Computed values

α-cristobalite SiO2(101) with 4.9 single silanols per nm², band of the O-H stretch of hydrogen-bonded OH bonded to Si (the higher in wavenumber of 2 such; one mode per cell) at the reacting site after the step Hf-O-H* + InMe3 → Hf-O-InMe2* + CH4 (earlier: HfCl4 binds at O-H and loses Cl as HCl, then H2O replaces the grafted group's Cl with OH, releasing HCl (three times)), 1.6 nm² cell; DFT-PBEsol (remark: not checked against measurements; noisy force constants; the product may have lower forms; rough, from few k-points); infrared intensity per cell, sum of the two in-plane polarizations: 1700 km/mol